We ran ωB97M-V/SMD//B3LYP-D4 on the second intermediate in the aqueous cleavage of the Al-P bond of Al(OH)2(H2O)-PH2 (a cluster model of AlP) by H3PO4 (3 further explicit waters, etchant at 1 mol/L, a path on which the metal first binds the new group; at this point: with the bond whole and a new group other than water on the metal) and found that its Al-P WBO (bond to leaving group) is 0.81, its central Al atomic charge (IAO) is 1.28 e and its charge of the departing P atom in the intrinsic atomic orbital basis is -0.37 e.